DFT results

We ran TASK on ClFYb (P4/nmm, #129) (at 6 GPa) and found that its optical absorption threshold at 10 per micron is 9.457 eV, its R at 589 nm is 6.873 %, its index of refraction n for 589 nm light is 1.711, its imaginary part of the refractive index at 589 nm is 0.000, its index of refraction n for 193 nm light is 1.867 and its imaginary part of the refractive index at 193 nm is 0.000. We ran HLE17 on alpha-quartz SiO2 (P3221) (+3.6% shear strain between [11-20] and [0001]) and found that its optical absorption threshold at 10 per micron is 8.916 eV, its R at 589 nm is 3.632 %, its index of refraction n for 589 nm light is 1.471, its imaginary part of the refractive index at 589 nm is 0.000, its index of refraction n for 193 nm light is 1.573 and its imaginary part of the refractive index at 193 nm is 0.000. Measurements on unstrained SiO2 (quartz, P3121) find a refractive index of 1.544 (optical frequencies).